{"compound": "free-standing Hf0.5Zr0.5O2 slab (parent phase: polar orthorhombic Pca21, orientation: (001), cation layers: 5)", "system": "polar axis along c, alternating Hf and Zr planes, clean surfaces labeled by the as-cut polarization", "method": "r2SCAN+rVV10", "remark": "not checked against measurements; the film left that phase as it relaxed, and what it became depends on the search", "mean bond length in cation layer 1 (counted from the polarization's positive face) [Å]": 2.055, "mean bond length in cation layer 2 (counted from the polarization's positive face) [Å]": 2.113, "mean bond length in cation layer 3 (counted from the polarization's positive face) [Å]": 2.119, "mean bond length in cation layer 4 (counted from the polarization's positive face) [Å]": 2.095, "mean bond length in cation layer 5 (counted from the polarization's positive face) [Å]": 2.043}
{"compound": "zinc blende boron nitride", "system": "vacant B site (Va_B), charge 0, spin 3/2, about Td symmetry, nucleus: N with 4 B at 1.56 to 1.58 Å, 2.45 Å from the atom with the most spin, mean of 12 alike", "method": "HSE", "isotropic ¹⁴N hyperfine coupling a [MHz]": 2.25, "axial ¹⁴N hyperfine coupling b (A∥ = a + 2b) [MHz]": 0.84, "quadrupole coupling eQVzz/h of ¹⁴N [MHz]": 0.20, "field-gradient asymmetry η": 0.01, "net spin on the atom (in its Voronoi cell) [electrons]": 0.038, "net s spin on the atom (in its PAW sphere) [electrons]": 0.003}
{"compound": "rock-salt ZrN", "space_group": "Fm-3m", "system": "(111) top surface, current along [10-1], single crystal with fully diffuse surfaces", "method": "r2SCAN + a Boltzmann size-effect model", "remark": "not checked against measurements; its bulk resistivity comes from a calculation that missed its lab check; the phonons aren't converged", "thin-film resistivity at 295 K (5 nm thick) [μΩ cm]": 21.3, "thin-film resistivity at 295 K (10 nm thick) [μΩ cm]": 17.5, "thin-film resistivity at 295 K (20 nm thick) [μΩ cm]": 15.7}
{"compound": "In adatom on free-standing 1L 1H-MoSe2 with one V_Mo point defect", "method": "r2SCAN+rVV10", "remark": "this method missed its lab check", "binding energy (at its deepest site, against the free atom, positive if bound) [eV]": 4.71, "energy relative to bulk In (at its deepest site) [eV]": -2.07, "energy relative to an adatom on the pristine sheet (at its deepest site) [eV]": -3.50}
{"compound": "CuAl2", "space_group": "I4/mcm", "system": "Mn migration by the vacancy mechanism, on Al's site, paired with a vacancy of Al", "method": "RPBE on r2SCAN geometries", "remark": "not checked against measurements; an upper bound; activation energies built on it missed their lab check", "migration barrier (within the (110) plane) [eV]": 0.85, "upper bound on the migration barrier (in all three dimensions) [eV]": 1.34, "top of the highest hop in which the guest moves (above the lowest guest-vacancy pair) [eV]": 0.80}
{"compound": "free-standing ZrO2 slab (parent phase: polar orthorhombic Pca21, orientation: (001), cation layers: 12)", "system": "P ∥ c, 2 H2O(ads) per face and 1 H⁺ transferred (+ face → − face) per 27 Å² cell", "method": "one-shot HSE06 on r2SCAN+rVV10 orbitals and geometries", "remark": "not checked against measurements; sensitive to the arrangement of H; the k-mesh can miss a band edge", "electron affinity (from the bulk band edge, polarization's positive face) [eV]": 1.37, "electron affinity (from the bulk band edge, polarization's negative face) [eV]": 0.43}
{"compound": "amorphous In-Ga-Zn oxide (In:Ga:Zn = 1:1:4)", "system": "O atom (bonded to 1 In and 3 Zn; 3.00 Å from the defect) at an O vacancy holding one H (charge +1; as H on metal; the missing O was bonded to 4 Zn; nearest metals Zn at 1.9 Å, Zn at 2.1 Å, Zn at 2.4 Å, Zn at 2.8 Å and Zn at 2.9 Å)", "method": "HSE06 on r2SCAN geometries", "remark": "such values missed their lab check; a learned potential made the glass", "quadrupole coupling C_Q of ¹⁷O [MHz]": -3.29}
{"compound": "monoclinic hafnium oxide", "system": "B interstitial (B_i), spin-polarized, total moment 1 μB at charge state +2 and 0 μB at charge state +1, not the lowest-energy structure but a metastable one at charge state +2", "method": "r²SCAN", "remark": "one charge is never the lowest (negative U); such energies were too low in their lab check", "vertical emission energy if radiative (electron capture at charge +2) [eV]": 0.93, "vertical photoionization energy (electron release from charge +1) [eV]": 3.62}
{"compound": "sinoite (disilicon dinitride oxide)", "system": "Cl interstitial (Cl_i), in the lowest-lying minimum on its diffusion path", "method": "HSE", "remark": "not checked against measurements", "relaxation volume (charge -1, Fermi level at the valence band top) [Å³]": 14.6, "relaxation volume (charge -1, Fermi level at the conduction band bottom) [Å³]": 5.3}
{"compound": "SiMe3(OMe) adsorbed on bare RuO2(110)", "system": "coverage 0.85 per nm², intact", "method": "vdW-DF2", "remark": "at best metastable, as a reacted form is lower in r2SCAN+rVV10", "shortest bond from adsorbate O to surface Ru [Å]": 2.29}
{"compound": "4H-silicon carbide", "space_group": "P63mc, hexagonal", "system": "Os substitutional on Si (Os_Si), h configuration on the Si sublattice, M(q = 0) = 0 μ_B, M(q = -1) = 1 μ_B", "method": "HISS + one-dimensional multiphonon theory with HSE06 coupling", "remark": "such values missed their lab check badly, and real capture can be far faster", "direct multiphonon capture cross-section at 300 K (electron capture at charge 0) [cm²]": 4.9e-15}
{"compound": "reaction Al(CH3CH(CH2)CH3)2(EtCp)* → Al(CH3CH(CH2)CH3)(EtCp)* + CH3CH(CH2)CH3* on Al/Ni-terminated NiAl(110)", "method": "harmonic transition-state theory on RPBE//rev-vdW-DF2", "remark": "the reactant is unbound in this method, so this means little", "log10 of the forward rate constant in s⁻¹ (200 °C)": 9.9, "log10 of the forward rate constant in s⁻¹ (300 °C)": 10.3, "log10 of the forward rate constant in s⁻¹ (400 °C)": 10.7}
{"compound": "adsorbed F atom (F_ad) on free-standing monolayer 1T-ZrS2", "method": "dielectric-dependent range-separated hybrid r2SCAN", "remark": "depends on the cell's size; the defect holds the carrier little better than the perfect sheet does; the same atoms are lower as another defect; such values missed their lab check", "transition level above valence band (+2/+1) [eV]": -0.12, "transition level below conduction band (+2/+1) [eV]": 2.98, "transition level relative to the vacuum level (+2/+1) [eV]": -7.63}
{"compound": "gaseous GaCl(OH2)", "system": "name: aquachlorogallium", "method": "binary-encounter-Bethe (BEB) theory on Hartree-Fock orbitals with an ωB97M-V threshold", "remark": "not checked against measurements", "total electron-impact ionization cross section at 70 eV [Å²]": 8.77, "total electron-impact ionization cross section at 100 eV [Å²]": 8.52, "total electron-impact ionization cross section at 200 eV [Å²]": 6.86, "total electron-impact ionization cross section at 500 eV [Å²]": 4.21, "total electron-impact ionization cross section at 1000 eV [Å²]": 2.63}
{"compound": "isolated TiO2(112) slab of 6 cation layers cleaved from bulk anatase (I41/amd)", "system": "per face and per 29 Å² cell: 1 O exchanged, each for 2 Cl", "method": "one-shot HSE06 on r2SCAN+rVV10 orbitals and geometries", "remark": "not checked against measurements; one-shot gaps come out too wide in this compound; the k-mesh can miss a band edge", "electron affinity (from the bulk band edge, mean of both faces) [eV]": 5.45}
{"compound": "2H-WSe2", "space_group": "P63/mmc", "system": "As on Se's site", "method": "r2SCAN+rVV10", "Bader charge of the As atom (defect charge -1) [e]": -0.47}
{"compound": "an adatom of O on free-standing monolayer BiOCl", "method": "rev-vdW-DF2", "remark": "the same atoms are lower as another defect; a charge between them is left out, and may be lower; such values missed their lab check", "transition level above valence band (+2/0) [eV]": 0.47, "transition level below conduction band (+2/0) [eV]": 2.28, "transition level relative to the vacuum level (+2/0) [eV]": -7.19}
{"compound": "electron-induced dipolar dissociation of gaseous GeHI3 into H⁻ and GeI3⁺", "method": "ωB97M-V//ωB97X-D3(BJ)", "remark": "not checked against measurements", "thermochemical threshold energy at 0 K [eV]": 9.84}
{"compound": "substitutional Ta at a top-layer Al site of the Al/Rh-terminated RhAl(110) surface", "method": "r2SCAN+rVV10 on rescaled rev-vdW-DF2 geometries", "remark": "the same calculation in rev-vdW-DF2 missed its lab check on pure metals", "substitution energy (Ta taken from solid Ta, Al returned to solid Al) [eV]": 1.41, "segregation energy (from the like site 4.3 Å deep, negative if this site is favored) [eV]": -0.25}
{"compound": "β-gallium oxide", "space_group": "C2/m, monoclinic", "system": "Ag substitutional on Ga (Ag_Ga), Ga site, CN = 6 (O), d_avg = 2.00 Å, M = 1 μB (q = +1), 2 μB (q = 0)", "method": "DD-r2SCAN", "mass-weighted displacement ΔQ between the charge states (+1/0) [amu^½ Å]": 1.90, "largest displacement of an atom between the charge states (+1/0) [Å]": 0.14}
{"compound": "non-crystalline In-Ga oxide of metal composition In:Ga = 2:1", "system": "O atom (bonded to 3 In and 1 Ga; 3.20 Å from the defect) at an O vacancy holding one H (charge +1; as H on metal; the missing O was bonded to 1 In and 2 Ga; nearest metals Ga at 2.1 Å, Ga at 2.5 Å, In at 3.1 Å, Ga at 3.2 Å and Ga at 3.6 Å)", "method": "r²SCAN", "remark": "such values missed their lab check; a learned potential made the glass", "quadrupole coupling C_Q of ¹⁷O [MHz]": -3.00, "field-gradient asymmetry η": 0.51}
{"compound": "wurtzite aluminum nitride", "system": "Li substitutional on Al (Li_Al)", "method": "r²SCAN", "distance from the Li atom to its nearest neighbour, N (charge +4) [Å]": 1.88, "displacement of the Li atom from the lattice site (charge +4) [Å]": 1.39, "distance from the Li atom to its nearest neighbour, N (charge -1) [Å]": 1.95, "displacement of the Li atom from the lattice site (charge -1) [Å]": 0.17}
{"compound": "gaseous MoCl2", "method": "PBE0-D3(BJ)", "dipole moment [D]": 2.56, "HOMO energy [eV]": -6.72, "calculated HOMO-LUMO gap [eV]": 3.21, "zero-point energy [kJ/mol]": 5.2, "standard entropy at 298 K [J/(mol K)]": 314, "harmonic wavenumber of the strongest infrared band [cm-1]": 419}
{"compound": "free pair of neutral cobalt and niobium atoms", "system": "lowest-energy state found, with respect to the isolated atoms", "method": "scalar-relativistic r2SCAN", "remark": "not checked against measurements; r2SCAN's free Co atom has a configuration that isn't the lowest in CCSD(T)", "interaction energy (1.5 Å apart) [eV]": 3.283, "interaction energy (1.6 Å apart) [eV]": 0.432, "interaction energy (1.8 Å apart) [eV]": -1.732, "interaction energy (2 Å apart) [eV]": -2.293}
{"compound": "the reaction Mo(N(CH3)2)3(NH3)* → Mo(N(CH3)2)3* + NH3* on Mo/N-terminated β-Mo2N(001)", "method": "RPBE//rev-vdW-DF2", "remark": "this method puts whole depositions too far uphill; the program warned about an electronic state", "reaction energy (each species adsorbed separately) [eV]": -1.59}
{"compound": "amorphous In-Ga-Zn oxide (In:Ga:Zn = 3:1:1)", "system": "Zn atom (bonded to 4 O; to 5 O without the defect; 2.07 Å from the defect) at an O vacancy holding one H (charge +1; as H on metal; the missing O was bonded to 1 In and 3 Zn; nearest metals Zn at 2.0 Å, Zn at 2.1 Å, Zn at 2.4 Å, In at 2.5 Å and In at 3.0 Å)", "method": "HSE06 on r2SCAN geometries", "remark": "such values missed their lab check; a learned potential made the glass", "quadrupole coupling C_Q of ⁶⁷Zn [MHz]": -19.4}
{"compound": "the aqueous cleavage of the Ga-O bond of Ga(OH)2(H2O)-OZn(OH)(H2O)2 (a cluster model of an oxide of In, Ga, Zn or Sn, such as IGZO or ITO) by H2O2 (keeping its O-O bond)", "system": "3 further explicit waters, etchant at 1 mol/L, a path on which the metal first binds the new group", "method": "B3LYP-D4/C-PCM", "remark": "this method missed its lab check; the metal has fewer neighbors than in many solids, so may react far more easily than its film; the metal may hold too few waters; ωB97M-V's barriers on metals are below measured ones; forms with a further bridge, which can be much lower, were left out", "Gibbs energy rise at 25 °C (between the two points that set ωB97M-V's barrier) [kJ/mol]": 57.3}
{"compound": "β-Si3N4(0001) with 6.0 NH2 and 6.0 NH per nm²", "system": "band of the symmetric N-H stretch of weakly hydrogen-bonded NH2 bonded to Si (one mode per cell) at the reacting site after the step N-H* + SiMe3Cl → N-SiMe3* + HCl, 1.5 nm² cell", "method": "r2SCAN+rVV10", "remark": "the product may have lower forms", "mean length of the stretching bonds [Å]": 1.010, "Cartesian force constant between the bond's two atoms (along the bond) [eV/Å²]": 42.1, "hydrogen-bond length from H to N [Å]": 2.20}
{"compound": "α-cristobalite SiO2(101) surface with 4.9 single silanol groups per nm²", "system": "N atom (in C8H18MoN2; bonded to C and Mo; accepting an H bond from O; one of 2 alike) of the adsorbed product of the step O-Mo(NtBu)2(NMe2)* + H → O-Mo(NtBu)2* + HNMe2 (earlier: Mo(NtBu)2(NMe2)2 binds at O-H and loses NMe2 as HNMe2), at a coverage of 0.61/nm²", "method": "r2SCAN+rVV10", "remark": "the product may have lower forms", "bond length N-C [Å]": 1.45, "bond length N-Mo [Å]": 1.78, "hydrogen-bond length from H to its acceptor (accepted from O) [Å]": 1.80, "height above the adsorbate-free surface's top heavy atom [Å]": 1.7}
{"compound": "splitting of Nb(CH3)2Cl2* into Nb(CH3)Cl2* and CH3* on the NbSi2(10-12) surface with silicon as the outermost layer", "method": "rev-vdW-DF2", "remark": "this method puts whole depositions too far uphill; the surface itself rearranges", "reaction energy (each species adsorbed separately) [eV]": -1.06}
{"compound": "non-crystalline In–Ga–Zn oxide with [In]:[Ga]:[Zn] = 1:1:2", "system": "O atom (neighbours Zn at 1.87 Å (which has 4 O), In at 2.12 Å (5 O), In at 2.15 Å (6 O), Zn at 2.23 Å (5 O); 2.39 Å from the defect) at interstitial H (charge 0; as H on metal; nearest metals Zn at 1.8 Å, Ga at 2.7 Å, Zn at 2.9 Å, In at 2.9 Å and In at 3.2 Å)", "method": "LAK on r2SCAN geometries", "remark": "a learned potential made the glass; the structure isn't a minimum in HSE06; this form is never the stable one in HSE06", "isotropic ¹⁷O hyperfine coupling [MHz]": -50.7, "principal ¹⁷O hyperfine value (smallest in size) [MHz]": -37.6, "principal ¹⁷O hyperfine value (middle in size) [MHz]": -37.8, "principal ¹⁷O hyperfine value (largest in size) [MHz]": -76.6}
{"compound": "the gas-phase dissociative electron attachment e⁻ + AlMe2(NEtMe) → AlMe(NEtMe)⁻ + CH3", "method": "PBE0-D3(BJ)//ωB97X-D3(BJ)", "remark": "not checked against measurements", "thermochemical threshold energy at 0 K [eV]": 2.51}